DFT results

Q: What does GGA-PBEsol give for site-exchange disorder in Al1 Sc2 (P63/mmc, no. 194) (LRO parameter 0.01, ordered = 1, random = 0) (remark: the lattice partly rebuilt itself on relaxing; a cell changed shape, which a film might not allow)?
A: The shortest distance from Al to the nearest Al is 2.52 Å, the shortest distance from Al to the nearest Sc is 2.67 Å and the shortest distance from Sc to the nearest Sc is 2.74 Å.

Q: What does GGA-PBEsol give for Ni lattice sites left vacant at random in trinickel aluminide (Ni3Al) (Pm-3m, no. 221) (2.9 per 100 lattice sites, i.e. 4% of the Ni sublattice, ferromagnetic initialization)?
A: The shortest distance from Al to the nearest Al is 3.27 Å, the shortest distance from Al to the nearest Ni is 2.41 Å and the shortest distance from Ni to the nearest Ni is 2.43 Å.